| Crystal | Space group | Method | First-neighbor distance r(Zr–Nb) [Å] | First-neighbor distance r(Zr–Zn) [Å] |
|---|---|---|---|---|
| orthorhombic Zr3NbZn2 | Cmmm, #65 | DFT (r2SCAN) | 2.91 | 2.91 |